Relaxed structures from a DFT study of N on O's site near the interface of SiO2 on the polar faces of GaN

They can include metastable forms and reference structures, such as a clean host or a free molecule. Learned potentials proposed many of the starting structures, and made any amorphous part.

A periodic cell (Ga79H6N76O72Si33, net moment 1 μB), relaxed in r2SCAN:
266
Lattice="11.4786 0 0 -0.4415 11.4701 0 0.483 -0.349 25.1699" pbc="T T T"
N 2.289 8.869 0.427
N 8.448 7.224 0.504
N 4.58 11.133 0.598
N 9.366 4.202 0.694
N 6.236 4.901 0.738
N 3.209 5.753 0.711
N 0.104 6.501 0.71
N 5.4 8.03 0.68
N 1.874 0.481 0.839
N 0.995 3.488 0.842
N 10.697 9.584 0.819
N 7.708 10.373 0.835
N 10.3 1.208 0.901
N 7.182 1.945 0.892
N 4.096 2.743 0.96
Ga 10.24 7.756 1.25
Ga 4.059 9.366 1.212
Ga 3.704 0.903 1.345
Ga 8 5.454 1.263
Ga 1.866 7.082 1.259
Ga 7.186 8.567 1.321
Ga 1.016 10.109 1.312
Ga 6.745 0.132 1.381
Ga 8.962 2.451 1.432
Ga 2.748 4.016 1.432
Ga 11.108 4.759 1.355
Ga 4.984 6.222 1.366
Ga 0.55 1.723 1.496
Ga 5.865 3.207 1.52
Ga 9.44 10.908 1.49
N 1.88 7.064 3.243
N 10.233 7.795 3.238
N 4.074 9.336 3.214
N 6.734 0.138 3.339
N 3.661 0.909 3.325
N 11.129 4.741 3.312
N 8.041 5.515 3.251
N 4.969 6.274 3.306
N 7.173 8.555 3.274
N 1.005 10.089 3.274
N 0.566 1.695 3.416
N 8.934 2.455 3.384
N 5.849 3.21 3.433
N 2.748 3.995 3.365
N 9.4 10.863 3.413
Ga 3.199 5.788 3.942
Ga 0.1 6.541 3.898
Ga 8.49 7.28 3.934
Ga 5.396 8.067 3.916
Ga 2.33 8.834 3.925
Ga 10.726 9.558 3.943
Ga 1.895 0.394 3.962
Ga 10.271 1.187 4.022
Ga 7.171 1.918 4.003
Ga 4.065 2.696 4.001
Ga 0.981 3.493 3.994
Ga 9.357 4.26 3.956
Ga 6.297 5.015 3.978
Ga 7.618 10.334 3.969
Ga 4.525 11.099 3.955
N 1.877 0.393 5.916
N 7.15 1.93 5.938
N 0.977 3.478 5.925
N 9.351 4.263 5.905
N 6.283 5.018 5.926
N 3.212 5.775 5.888
N 0.104 6.537 5.87
N 8.488 7.293 5.898
N 5.407 8.063 5.889
N 2.332 8.842 5.89
N 10.731 9.571 5.896
N 7.615 10.339 5.925
N 4.525 11.107 5.919
N 10.267 1.178 5.968
N 4.056 2.705 5.953
Ga 8.915 2.47 6.524
Ga 11.126 4.746 6.528
Ga 1.885 7.046 6.49
Ga 10.253 7.808 6.54
Ga 9.398 10.83 6.545
Ga 6.734 0.146 6.567
Ga 3.629 0.905 6.565
Ga 0.579 1.685 6.565
Ga 5.837 3.23 6.556
Ga 2.731 4.008 6.556
Ga 8.034 5.525 6.588
Ga 4.964 6.288 6.571
Ga 7.168 8.561 6.567
Ga 4.097 9.327 6.561
Ga 0.996 10.096 6.574
N 8.89 2.473 8.445
N 1.906 7.044 8.417
N 6.739 0.154 8.525
N 3.617 0.909 8.52
N 0.594 1.674 8.517
N 5.821 3.24 8.505
N 2.697 4.022 8.498
N 11.117 4.727 8.472
N 4.965 6.288 8.54
N 10.246 7.815 8.497
N 7.174 8.567 8.533
N 4.113 9.33 8.536
N 9.42 10.815 8.493
N 8.011 5.523 8.552
N 1.002 10.099 8.558
Ga 10.244 1.192 8.987
Ga 0.138 6.532 9.001
Ga 7.146 1.962 9.135
Ga 4.026 2.738 9.067
Ga 9.347 4.23 9.126
Ga 2.317 8.799 9.094
Ga 4.523 11.142 9.132
Ga 0.952 3.467 9.183
Ga 6.244 4.997 9.238
Ga 3.191 5.783 9.178
Ga 8.492 7.296 9.195
Ga 5.437 8.044 9.212
Ga 10.74 9.558 9.238
Ga 7.652 10.354 9.156
Ga 1.88 0.398 9.268
N 10.186 1.228 10.843
N 0.198 6.537 10.869
N 3.964 2.777 10.953
N 2.502 8.606 11.015
N 7.101 1.975 11.09
N 9.323 4.221 11.065
N 3.208 5.777 11.11
N 7.689 10.384 11.098
N 4.506 11.169 11.13
N 0.871 3.465 11.199
N 8.488 7.279 11.174
N 5.471 8.069 11.24
N 1.897 0.448 11.296
N 6.194 4.971 11.253
N 10.75 9.505 11.267
Ga 4.129 9.375 11.538
Ga 11.069 4.859 11.596
Ga 6.774 0.182 11.713
Ga 3.702 1.062 11.74
Ga 0.363 1.637 11.738
Ga 8.904 2.427 11.669
Ga 5.695 3.134 11.728
Ga 10.327 7.624 11.662
Ga 9.461 10.967 11.654
Ga 2.683 4 11.798
Ga 7.995 5.464 11.773
Ga 1.837 6.97 11.835
Ga 7.264 8.635 11.883
Ga 4.901 6.283 11.96
Ga 0.586 10.501 12.419
N 11.143 0.254 13.118
O 10.616 6.042 13.057
O 4.879 2.048 13.21
H 2.705 3.952 13.324
H 1.67 6.883 13.344
O 9.049 1.924 13.409
O 6.694 -0.13 13.461
O 1.735 9.659 13.514
O 8.171 5.299 13.563
O 7.416 8.948 13.675
O 4.816 6.384 13.788
Si 9.95 0.863 14.237
Si 9.598 5.562 14.243
Si 7.125 10.372 14.405
Si 4.971 2.419 14.814
O 8.569 11.091 14.752
O 6.065 3.636 14.885
Si 2.464 9.477 14.946
O 10.131 4.221 14.95
O 3.204 8.055 15
O 3.602 10.636 14.985
Si 3.979 6.645 15.145
O 3.515 2.886 15.338
O 2.861 5.466 15.335
O 9.636 6.807 15.282
O 10.631 1.654 15.481
O 0.99 3.521 15.668
O 6.158 10.252 15.718
O 5.463 1.205 15.752
Si 10.907 3.191 15.923
Si 2.507 4.006 15.934
Si 4.796 11.086 15.995
O 7.402 5.804 16.056
Si 6.799 4.28 16.184
O 1.474 9.613 16.202
O 4.847 6.746 16.547
Si 8.539 6.922 16.451
O 7.921 3.251 16.713
O 8.19 8.498 16.659
O 10.487 9.876 16.855
O 5.654 4.403 17.332
O 10.374 3.347 17.465
O 2.639 4.084 17.52
Si 0.495 9.605 17.472
Si 9.011 9.635 17.49
O 4.282 10.801 17.501
O 8.095 10.954 17.692
Si 5.305 5.9 17.875
O 9.147 6.462 17.879
Si 8.851 3.182 18.049
O 0.56 8.179 18.262
O 0.939 10.801 18.491
O 6.631 6.404 18.708
O 8.624 1.8 18.839
Si 2.756 4.86 18.914
O 4.08 5.802 18.918
Si 4.898 -0.166 19.032
Si 8.024 0.312 19.006
O 9.372 9.171 19.008
O 8.388 4.344 19.091
Si 8.169 5.953 19.072
O 6.434 0.308 19.171
O 1.471 5.81 19.169
O 3.994 1.162 19.269
Si 1.012 7.31 19.564
Si 1.206 -0.141 20.026
O 2.896 3.662 19.968
O 4.047 10.056 20.01
O 2.292 8.049 20.215
O 1.646 1.4 20.26
Si 3.125 2.1 20.279
O 8.155 11.059 20.348
Si 9.443 10.09 20.35
O 10.704 11.094 20.433
O 8.631 6.606 20.467
O 11.255 7.148 20.625
Si 2.882 9.378 20.929
O 1.684 10.461 21.026
Si 9.8 7.363 21.296
O 9.511 8.949 21.477
O 3.957 2.19 21.659
O 5.34 0.04 22.33
O 3.242 8.935 22.457
Si 4.829 1.481 22.8
O 9.682 6.763 22.826
O 5.73 8.968 23.398
O 4.911 4.473 23.502
O 11.061 4.592 23.536
O 1.115 7.659 23.495
O 6.046 2.244 23.562
O 9.767 2.237 23.611
O 8.358 4.426 23.621
O 2.32 5.057 23.551
O 6.976 6.574 23.644
O 1.112 1.202 23.72
O 7.782 -0.236 23.794
O 4.277 6.917 23.791
O 8.323 8.647 23.815
Si 2.282 8.713 23.767
Ga 5.595 10.706 23.777
O 9.907 10.665 23.814
O 3.691 1.049 23.944
Ga 0.753 5.91 23.919
Si 8.532 7.062 23.931
O 1.638 10.214 23.856
Si 9.784 3.777 24.039
Ga 6.598 4.013 23.958
Ga 10.848 0.905 24.098
Si 3.769 5.392 24.083
Si 5.735 7.567 24.078
Si 2.304 0.292 24.248
Si 8.44 10.181 24.233
H 7.635 1.563 25.035
H 1.488 3.085 24.989
H 11.124 9.356 24.972
H 4.655 2.418 25.115

A periodic cell (Ga79H6N76O72Si33, charge -3), relaxed in r2SCAN:
266
Lattice="11.4786 0 0 -0.4415 11.4701 0 0.483 -0.349 25.1699" pbc="T T T"
N 2.292 8.863 0.397
N 8.451 7.218 0.483
N 4.585 11.126 0.572
N 9.371 4.196 0.661
N 6.242 4.892 0.71
N 3.215 5.744 0.682
N 0.108 6.492 0.683
N 5.403 8.025 0.654
N 1.879 0.477 0.813
N 1.001 3.482 0.817
N 10.701 9.577 0.792
N 7.712 10.371 0.808
N 10.305 1.203 0.874
N 7.188 1.938 0.863
N 4.101 2.734 0.934
Ga 10.247 7.749 1.246
Ga 4.061 9.359 1.207
Ga 3.709 0.895 1.343
Ga 11.113 4.752 1.349
Ga 8.007 5.446 1.258
Ga 1.871 7.073 1.252
Ga 7.189 8.562 1.316
Ga 1.02 10.102 1.306
Ga 6.748 0.128 1.375
Ga 8.966 2.447 1.422
Ga 2.754 4.008 1.423
Ga 4.989 6.214 1.357
Ga 0.555 1.719 1.487
Ga 5.87 3.198 1.508
Ga 9.446 10.901 1.477
N 8.049 5.503 3.23
N 1.888 7.052 3.219
N 10.241 7.782 3.217
N 4.081 9.325 3.188
N 6.742 0.13 3.316
N 3.67 0.899 3.303
N 2.757 3.985 3.342
N 11.136 4.731 3.291
N 4.977 6.261 3.285
N 7.18 8.544 3.251
N 1.012 10.079 3.25
N 0.574 1.688 3.392
N 8.942 2.448 3.359
N 5.857 3.201 3.409
N 9.409 10.854 3.386
Ga 3.206 5.778 3.946
Ga 0.111 6.529 3.905
Ga 8.497 7.269 3.933
Ga 5.404 8.056 3.918
Ga 2.339 8.821 3.92
Ga 10.733 9.546 3.94
Ga 1.903 0.384 3.96
Ga 10.278 1.178 4.017
Ga 7.18 1.91 4.002
Ga 4.074 2.687 4
Ga 0.991 3.484 3.992
Ga 9.367 4.249 3.96
Ga 6.306 5.005 3.979
Ga 7.626 10.322 3.966
Ga 4.534 11.085 3.954
N 1.888 0.381 5.892
N 10.277 1.165 5.943
N 7.163 1.918 5.922
N 4.07 2.694 5.934
N 0.99 3.464 5.909
N 9.366 4.248 5.895
N 6.298 5.003 5.912
N 3.221 5.761 5.878
N 0.12 6.52 5.86
N 8.497 7.276 5.881
N 5.42 8.047 5.869
N 2.343 8.825 5.862
N 10.74 9.553 5.875
N 7.628 10.323 5.899
N 4.539 11.089 5.896
Ga 8.929 2.454 6.536
Ga 11.143 4.729 6.544
Ga 1.901 7.04 6.513
Ga 10.262 7.789 6.542
Ga 9.407 10.817 6.544
Ga 6.749 0.127 6.572
Ga 3.645 0.887 6.562
Ga 0.588 1.671 6.567
Ga 5.849 3.217 6.566
Ga 2.741 3.993 6.569
Ga 8.047 5.51 6.6
Ga 4.976 6.275 6.584
Ga 7.178 8.549 6.579
Ga 4.106 9.307 6.572
Ga 1.012 10.077 6.576
N 8.909 2.457 8.443
N 1.926 7.04 8.426
N 6.766 0.131 8.504
N 3.64 0.887 8.492
N 0.599 1.661 8.496
N 5.836 3.226 8.5
N 2.708 3.995 8.497
N 11.137 4.704 8.475
N 4.981 6.272 8.528
N 10.255 7.786 8.481
N 7.188 8.555 8.524
N 4.124 9.302 8.507
N 1.017 10.079 8.523
N 9.434 10.804 8.468
N 8.026 5.503 8.551
Ga 10.26 1.169 9.018
Ga 0.16 6.515 9.013
Ga 7.16 1.937 9.141
Ga 4.042 2.708 9.073
Ga 9.366 4.211 9.146
Ga 1.892 0.383 9.233
Ga 0.964 3.431 9.223
Ga 3.209 5.764 9.185
Ga 8.496 7.284 9.209
Ga 2.355 8.799 9.184
Ga 10.751 9.543 9.21
Ga 7.681 10.339 9.18
Ga 4.544 11.093 9.152
Ga 6.252 4.988 9.257
Ga 5.438 8.042 9.26
N 10.211 1.193 10.86
N 0.218 6.497 10.877
N 3.978 2.74 10.955
N 7.133 1.956 11.077
N 9.35 4.201 11.077
N 3.226 5.747 11.101
N 2.372 8.794 11.087
N 7.752 10.363 11.111
N 4.553 11.133 11.079
N 1.919 0.385 11.236
N 0.894 3.395 11.222
N 8.514 7.26 11.186
N 5.49 8.036 11.22
N 10.786 9.475 11.205
N 6.212 4.942 11.265
Ga 11.111 4.815 11.616
Ga 10.355 7.614 11.632
Ga 6.785 0.141 11.67
Ga 3.732 0.983 11.664
Ga 8.932 2.389 11.69
Ga 5.716 3.099 11.729
Ga 0.386 1.499 11.847
Ga 2.702 3.98 11.793
Ga 8.015 5.441 11.775
Ga 1.907 7.022 11.774
Ga 9.565 10.928 11.76
Ga 4.914 6.294 11.947
Ga 7.248 8.626 11.876
Ga 4.11 9.347 11.93
Ga 1.091 10.026 11.911
O 10.673 5.978 13.096
N 11.048 0.313 13.199
O 4.914 2.101 13.227
H 2.713 3.953 13.324
H 1.715 6.877 13.285
O 6.714 -0.044 13.445
O 8.962 2.066 13.482
O 8.186 5.321 13.579
O 7.434 9.004 13.671
O 1.424 9.684 13.674
O 4.778 6.355 13.803
Si 9.87 0.946 14.25
Si 9.612 5.584 14.255
Si 7.098 10.426 14.385
Si 4.971 2.445 14.813
O 8.489 11.182 14.836
O 6.064 3.66 14.937
Si 2.372 9.489 14.932
O 3.158 8.079 15.033
O 3.488 10.68 15.011
O 10.098 4.308 15.102
Si 3.929 6.67 15.13
O 9.608 6.87 15.264
O 3.515 2.921 15.355
O 2.805 5.496 15.37
O 10.533 1.709 15.55
O 0.966 3.517 15.73
O 6.086 10.255 15.675
O 5.422 1.218 15.764
Si 2.487 4.02 15.936
Si 10.874 3.215 15.988
Si 4.732 11.093 15.957
O 7.379 5.84 16.08
Si 6.796 4.31 16.213
O 1.503 9.584 16.301
Si 8.523 6.963 16.436
O 4.805 6.754 16.553
O 8.159 8.533 16.681
O 7.918 3.289 16.764
O 10.462 9.915 16.876
O 5.662 4.431 17.38
O 2.649 4.088 17.532
Si 0.467 9.623 17.491
Si 8.978 9.683 17.486
O 4.279 10.808 17.497
O 10.373 3.363 17.558
O 8.053 10.994 17.72
Si 5.283 5.932 17.875
O 9.126 6.494 17.874
Si 8.838 3.215 18.098
O 0.486 8.203 18.309
O 0.896 10.822 18.524
O 6.604 6.454 18.719
O 8.578 1.838 18.899
Si 2.748 4.875 18.912
O 4.069 5.822 18.941
Si 4.868 -0.148 19.011
Si 7.987 0.343 19.035
O 9.336 9.217 19.013
O 8.367 4.39 19.131
Si 8.143 5.997 19.065
O 6.396 0.334 19.212
O 3.955 1.182 19.238
O 1.458 5.824 19.164
Si 0.986 7.318 19.569
Si 1.176 -0.122 20.05
O 2.87 3.681 19.983
O 4.003 10.084 20.003
O 2.27 8.06 20.213
O 1.635 1.413 20.292
Si 3.112 2.116 20.271
Si 9.419 10.121 20.358
O 8.124 11.082 20.374
O 8.605 6.659 20.46
O 10.67 11.139 20.462
O 11.245 7.13 20.644
Si 2.855 9.392 20.925
O 1.646 10.462 21.044
Si 9.788 7.38 21.295
O 9.524 8.97 21.474
O 3.981 2.19 21.628
O 5.34 0.026 22.319
O 3.238 8.938 22.443
Si 4.835 1.472 22.779
O 9.674 6.766 22.814
O 5.733 8.957 23.363
O 6.054 2.237 23.53
O 4.915 4.465 23.472
O 11.058 4.596 23.496
O 2.326 5.056 23.517
O 1.118 7.654 23.466
O 9.788 2.237 23.567
O 8.359 4.405 23.58
O 6.98 6.571 23.622
O 1.114 1.192 23.685
O 7.782 -0.247 23.756
O 4.284 6.906 23.758
O 8.321 8.647 23.79
Si 2.282 8.71 23.759
O 1.636 10.212 23.833
Ga 5.594 10.693 23.772
O 9.904 10.666 23.783
O 3.685 1.053 23.908
Ga 6.601 4.006 23.949
Ga 0.757 5.904 23.907
Si 8.53 7.064 23.925
Si 9.789 3.773 24.013
Ga 10.852 0.902 24.086
Si 3.775 5.384 24.063
Si 5.736 7.563 24.061
Si 2.304 0.288 24.231
Si 8.441 10.18 24.216
H 11.13 9.345 24.946
H 7.641 1.556 25.008
H 1.494 3.079 24.964
H 4.656 2.408 25.09

A periodic cell (Ga79H6N76O72Si33, charge -1), relaxed in r2SCAN:
266
Lattice="11.4786 0 0 -0.4415 11.4701 0 0.483 -0.349 25.1699" pbc="T T T"
N 2.301 8.862 0.43
N 8.457 7.217 0.508
N 4.591 11.126 0.6
N 9.378 4.196 0.692
N 6.247 4.894 0.74
N 3.22 5.746 0.713
N 0.115 6.494 0.71
N 5.409 8.024 0.684
N 1.886 0.475 0.84
N 1.007 3.482 0.842
N 10.707 9.576 0.819
N 7.718 10.368 0.837
N 10.311 1.202 0.899
N 7.193 1.938 0.891
N 4.107 2.735 0.961
Ga 4.07 9.36 1.222
Ga 8.012 5.446 1.27
Ga 1.877 7.075 1.267
Ga 10.251 7.748 1.257
Ga 7.196 8.561 1.329
Ga 1.026 10.102 1.317
Ga 6.755 0.126 1.388
Ga 3.715 0.896 1.353
Ga 8.973 2.445 1.436
Ga 2.76 4.009 1.438
Ga 11.12 4.752 1.361
Ga 4.995 6.215 1.375
Ga 0.561 1.717 1.498
Ga 5.876 3.199 1.525
Ga 9.452 10.901 1.492
N 1.894 7.055 3.245
N 10.247 7.784 3.239
N 4.088 9.327 3.216
N 6.748 0.13 3.34
N 3.676 0.9 3.326
N 11.143 4.733 3.312
N 8.054 5.506 3.252
N 4.983 6.265 3.311
N 7.185 8.546 3.275
N 1.019 10.079 3.273
N 0.58 1.688 3.412
N 8.947 2.448 3.382
N 5.863 3.202 3.433
N 2.763 3.988 3.365
N 9.414 10.854 3.409
Ga 0.116 6.531 3.91
Ga 8.502 7.27 3.942
Ga 5.41 8.059 3.929
Ga 2.344 8.825 3.934
Ga 10.739 9.549 3.948
Ga 1.909 0.386 3.967
Ga 10.285 1.179 4.025
Ga 7.186 1.909 4.011
Ga 4.079 2.689 4.008
Ga 0.995 3.484 3.999
Ga 9.372 4.25 3.966
Ga 6.312 5.006 3.987
Ga 3.212 5.779 3.955
Ga 7.632 10.324 3.974
Ga 4.54 11.088 3.965
N 1.894 0.384 5.91
N 7.168 1.918 5.939
N 0.994 3.468 5.922
N 9.369 4.252 5.908
N 6.302 5.006 5.928
N 3.226 5.766 5.896
N 0.125 6.524 5.874
N 8.501 7.281 5.898
N 5.423 8.054 5.895
N 2.348 8.832 5.888
N 10.746 9.558 5.891
N 7.631 10.326 5.92
N 4.544 11.093 5.921
N 10.283 1.168 5.96
N 4.073 2.698 5.951
Ga 8.935 2.458 6.538
Ga 11.146 4.731 6.544
Ga 1.903 7.042 6.513
Ga 10.268 7.793 6.543
Ga 9.413 10.822 6.548
Ga 6.755 0.132 6.579
Ga 3.648 0.896 6.565
Ga 0.593 1.676 6.57
Ga 5.855 3.219 6.566
Ga 2.744 3.997 6.57
Ga 8.052 5.512 6.602
Ga 4.981 6.276 6.583
Ga 7.186 8.552 6.582
Ga 4.108 9.314 6.581
Ga 1.012 10.085 6.581
N 1.928 7.045 8.434
N 6.768 0.136 8.527
N 3.645 0.9 8.505
N 0.609 1.665 8.506
N 8.914 2.46 8.45
N 5.843 3.227 8.506
N 2.711 4.007 8.504
N 11.141 4.706 8.479
N 4.988 6.273 8.541
N 10.261 7.791 8.487
N 7.196 8.559 8.54
N 4.125 9.314 8.547
N 1.014 10.091 8.541
N 9.436 10.806 8.48
N 8.031 5.507 8.559
Ga 10.268 1.174 9.017
Ga 0.158 6.513 9.009
Ga 7.171 1.947 9.145
Ga 4.047 2.726 9.072
Ga 9.372 4.213 9.145
Ga 4.548 11.131 9.134
Ga 1.899 0.398 9.246
Ga 0.968 3.438 9.223
Ga 3.21 5.769 9.189
Ga 8.511 7.283 9.207
Ga 5.459 8.03 9.222
Ga 2.326 8.799 9.156
Ga 10.745 9.544 9.218
Ga 7.689 10.345 9.191
Ga 6.264 4.982 9.251
N 10.22 1.198 10.858
N 0.228 6.508 10.871
N 3.991 2.76 10.954
N 7.128 1.956 11.087
N 9.353 4.205 11.078
N 3.226 5.764 11.108
N 2.358 8.807 11.096
N 7.757 10.369 11.125
N 4.547 11.149 11.111
N 0.898 3.408 11.228
N 8.507 7.266 11.181
N 5.482 8.056 11.239
N 10.789 9.468 11.217
N 1.939 0.405 11.252
N 6.217 4.954 11.26
Ga 4.112 9.344 11.491
Ga 11.112 4.826 11.614
Ga 6.817 0.156 11.709
Ga 3.734 1.036 11.712
Ga 8.942 2.394 11.687
Ga 5.723 3.112 11.735
Ga 10.354 7.598 11.656
Ga 2.704 3.99 11.8
Ga 8.021 5.445 11.778
Ga 1.892 7.008 11.79
Ga 9.575 10.939 11.76
Ga 0.39 1.518 11.852
Ga 7.282 8.632 11.897
Ga 1.053 10.072 11.944
Ga 4.913 6.267 11.962
O 10.638 6.04 13.063
N 11.076 0.305 13.19
O 4.898 2.059 13.217
H 2.749 3.948 13.326
H 1.702 6.922 13.302
O 6.645 -0.164 13.451
O 8.938 2.006 13.46
O 8.181 5.327 13.574
O 1.54 9.717 13.647
O 7.42 8.949 13.694
O 4.809 6.369 13.793
Si 9.882 0.924 14.243
Si 9.609 5.593 14.249
Si 7.101 10.377 14.411
Si 4.973 2.43 14.817
O 8.499 11.147 14.787
O 6.066 3.649 14.898
O 10.137 4.281 15.004
O 3.2 8.078 14.961
Si 2.415 9.492 14.954
O 3.562 10.652 14.982
Si 3.954 6.663 15.131
O 3.521 2.91 15.349
O 2.833 5.485 15.343
O 9.627 6.852 15.277
O 10.539 1.702 15.524
O 0.981 3.512 15.696
O 6.122 10.242 15.72
O 5.45 1.209 15.755
Si 2.496 4.018 15.935
Si 10.887 3.215 15.954
Si 4.765 11.087 15.981
O 7.389 5.838 16.059
Si 6.797 4.309 16.185
O 1.541 9.573 16.304
Si 8.533 6.953 16.446
O 4.817 6.768 16.545
O 7.92 3.289 16.729
O 8.188 8.527 16.676
O 10.502 9.886 16.868
O 5.651 4.432 17.336
O 10.371 3.386 17.507
O 2.636 4.102 17.526
Si 0.5 9.603 17.506
Si 9.021 9.664 17.492
O 4.265 10.811 17.5
O 8.106 10.983 17.702
Si 5.291 5.929 17.867
O 9.134 6.481 17.877
Si 8.842 3.213 18.068
O 0.527 8.18 18.308
O 0.924 10.802 18.535
O 6.615 6.438 18.706
O 8.6 1.83 18.857
Si 2.758 4.87 18.919
O 4.075 5.822 18.925
Si 4.892 -0.164 19.025
Si 8.021 0.332 19.012
O 9.377 9.205 19.017
O 8.368 4.373 19.112
Si 8.152 5.981 19.069
O 6.429 0.304 19.176
O 1.47 5.812 19.199
O 3.992 1.167 19.274
Si 1.003 7.31 19.591
O 2.908 3.669 19.974
O 4.039 10.062 20.012
Si 1.204 -0.13 20.061
O 2.281 8.057 20.239
O 1.651 1.411 20.287
Si 3.131 2.108 20.285
Si 9.441 10.112 20.364
O 8.157 11.086 20.358
O 8.615 6.636 20.465
O 10.704 11.112 20.485
O 11.25 7.14 20.656
Si 2.882 9.387 20.941
O 1.691 10.476 21.06
Si 9.789 7.374 21.302
O 9.505 8.961 21.485
O 3.972 2.193 21.662
O 5.351 0.035 22.334
O 3.255 8.938 22.466
Si 4.839 1.476 22.801
O 9.676 6.761 22.827
O 5.738 8.961 23.402
O 4.921 4.469 23.503
O 11.066 4.593 23.532
O 1.13 7.652 23.497
O 6.056 2.239 23.565
O 9.783 2.233 23.606
O 8.366 4.416 23.62
O 2.33 5.048 23.554
O 6.981 6.567 23.65
O 1.122 1.192 23.719
O 7.789 -0.243 23.794
O 4.283 6.911 23.793
O 8.324 8.642 23.822
Si 2.295 8.707 23.775
Ga 5.601 10.7 23.783
O 9.913 10.658 23.817
O 3.699 1.042 23.942
Ga 0.763 5.904 23.922
Si 8.535 7.057 23.939
O 1.644 10.205 23.865
Si 9.794 3.772 24.039
Ga 6.607 4.007 23.965
Ga 10.857 0.898 24.099
Si 3.779 5.385 24.088
Si 5.741 7.561 24.085
Si 8.447 10.175 24.238
Si 2.313 0.284 24.252
H 7.646 1.556 25.035
H 1.501 3.08 24.988
H 11.135 9.345 24.972
H 4.667 2.41 25.116
